| Compound | Symmetry | lab value | Theory | Result |
|---|---|---|---|---|
| manganese fluoride Mn2F5 | C2/m, No. 12 | Mn2F5 (phase not stated): Curie-Weiss temperature -45 K (magnetic susceptibility) | r2SCAN+U fit to orders | magnon bandwidth by the fit to orders 111 meV; Curie-Weiss temperature by the fit to orders 345 K; magnon speed by the fit to orders 8.3 km/s; mean-field Néel temperature by the fit to orders 460 K |
| CrSI | Pmmn, No. 59 | - | r2SCAN+rVV10 fit to orders | magnon bandwidth by the fit to orders 88 meV; Curie-Weiss temperature by the fit to orders 346 K; mean-field Curie temperature by the fit to orders 346 K; spin-wave stiffness by the fit to orders 60 meV Å² |
| KCrTeSe | F-43m, No. 216 | - | r2SCAN+rVV10 fit to orders | magnon bandwidth by the fit to orders 118 meV; Curie-Weiss temperature by the fit to orders 513 K; mean-field Curie temperature by the fit to orders 513 K; spin-wave stiffness by the fit to orders 243 meV Å² |
| actinium nickel manganese oxide Ac4NiMn3O12 | R-3, No. 148 | - | r2SCAN+U fit to orders | magnon bandwidth by the fit to orders 322 meV; Curie-Weiss temperature by the fit to orders 839 K; mean-field Curie temperature by the fit to orders 865 K; spin-wave stiffness by the fit to orders 119 meV Å² |
| CrSeI | Pmmn, No. 59 | - | r2SCAN+rVV10 fit to orders | magnon bandwidth by the fit to orders 92 meV; Curie-Weiss temperature by the fit to orders 376 K; mean-field Curie temperature by the fit to orders 376 K; spin-wave stiffness by the fit to orders 82 meV Å² |
| Cr2Se2IBr | Pmm2, No. 25 | - | r2SCAN+rVV10 fit to orders | magnon bandwidth by the fit to orders 91 meV; Curie-Weiss temperature by the fit to orders 361 K; mean-field ordering temperature by the fit to orders 362 K |